Calculated properties

Within DFT-r2SCAN, NiRh12Ir3 (P4/mmm) is found to have a Fermi-level density of states g(EF) in the presence of SOC of 1.13 per eV per atom and a cohesion energy calculated with SO coupling of 5.43 eV atom⁻¹.